First-principles data

Q: What does r²SCAN give for LuHfTaN₄ [P2₁/c]?
A: The volume per atom is 11.8 Å^3/atom.

Task: estimate the r²SCAN result for GeNb₄S₄ [I4/mcm].
Answer: volume per atom 28.4 Å^3/atom

Q: What does r2SCAN+rVV10 give for Li₂MgGeSe₄ [I4̄2m]?
A: The volume per atom is 23.7 Å^3/atom.

Q: What does vdW-DF3-opt2 give for BaSbTe₂F [P2₁/m]?
A: The volume per atom is 30.9 Å^3/atom.